DFT results

We ran GGA-PBEsol on an ordered alloy with zinc at a site fraction x = 1/16 on the germanium sublattice of Ge (space group Fd$\bar{3}$m, #227) (F$\bar{4}$3m Ge$_{15}$Zn simulation cell, zero net charge) and found that its mean a-axis lattice parameter in terms of the host cell is 5.670 Å.
We ran r²SCAN on an ordered alloy with Sb on 1 of 16 Mo sites in Mo (space group Im-3m) (neutral Mo15Sb cell of symmetry Pm-3m) and found that its mean a-axis lattice parameter in terms of the host cell is 3.167 Å.
When an ordered alloy with germanium at a site fraction x = 1/8 on the gallium sublattice of GaN (space group P6$_3$mc, #186) (wurtzite, charge-neutral Ga$_7$GeN$_8$ supercell, space group P3m1) is calculated with RPBE, the mean a-axis lattice parameter in terms of the host cell is 3.266 Å and the mean cell parameter c, normalised to the host cell is 5.339 Å.
When an ordered alloy with selenium at a site fraction x = 1/16 on the tungsten sublattice of W (space group Im$\bar{3}$m, #229) (uncharged W$_{15}$Se ordered cell, symmetry Pm-3m) is calculated with RPBE, the mean a-axis lattice parameter in terms of the host cell is 3.196 Å.
We ran r²SCAN on an ordered alloy with tellurium at a site fraction x = 1/16 on the silicon sublattice of Si (space group Fd$\bar{3}$m, #227) (R3m Si$_{15}$Te simulation cell, zero net charge) (remark: a metastable form, as the cell has a lower one with no load) and found that its mean a-axis lattice parameter in terms of the host cell is 5.497 Å, its average lattice angle α of the host cell is 89.32 deg, its β, host cell mean is 89.32 deg and its mean interaxial angle γ of the host cell is 89.32 deg.